| Compound | Functional | Density of states within about 0.4 eV of the Fermi level [states/eV per atom] |
|---|---|---|
| A15 Nb3Pb | HSEsol | 0.949 |